Simulation summary

* reconstructed hydroxylated hexagonal La<sub>2</sub>O<sub>3</sub>(0001) with OH groups after adsorption of 3.3 HF/nm², cell area 1.20 nm²: r2SCAN+rVV10 (remark: a rebuilt layer, which a real surface needn't reach; from a provisional projection) arithmetic mean of the F-La ICOHP over added F atoms bonded to 2 La -2.98 eV, mean fluorine–lanthanum bond order (ICOBI) for added fluorine bound to 2 La 0.35